{"compound": "orthorhombic In₂Al₂P₃As", "space_group": "Cmm2", "system": "neutral vacant As site, 32-atom cell", "method": "r²SCAN", "cell spin magnetic moment [Bohr magnetons]": 1, "maximum local spin moment [Bohr magnetons]": 0.111}
{"compound": "triclinic Rb₂AgPS₄", "space_group": "P1̄", "system": "(001)-oriented surface, 10.1 Å film", "method": "GGA-PBEsol", "specific surface energy [J/m^2]": 0.2}
{"compound": "tetragonal Zr₂TiAu", "space_group": "P4/mmm", "system": "neutral vacant Zr site, 32-atom cell, from the pure elements", "method": "SG4", "remark": "doubtful: it includes the strain energy of another functional's geometry", "E_form [eV]": 2.6}
{"compound": "rhombohedral Si₄C", "space_group": "R3̄m", "method": "HSE", "density of states within about 0.2 eV of the Fermi energy [states/eV per atom]": 0.060}
{"compound": "orthorhombic Pd₂Au₃In₈", "space_group": "Cmmm", "method": "PET-OMat-S (machine-learned potential)", "remark": "without LO-TO splitting", "maximum zone-center phonon frequency (no LO-TO splitting) [cm-1]": 156}
{"compound": "monoclinic TiMnO₄", "space_group": "P2/c", "method": "r²SCAN", "remark": "not the ground state", "cell parameter a [Å]": 4.411, "b-axis lattice constant [Å]": 5.393, "unit-cell edge length c [Å]": 4.868}
{"compound": "tetragonal HfTa₄Ir₅", "space_group": "P4/mmm", "method": "GGA-PBEsol", "remark": "without LO-TO splitting", "maximum zone-center phonon frequency (no LO-TO splitting) [cm-1]": 178}
{"compound": "NbTi2SiC4", "space_group": "P3m1", "system": "(11-20) surface, 6.5 Å film", "method": "r²SCAN", "density of states within about 0.2 eV of the Fermi energy [states/eV per atom]": 0.388}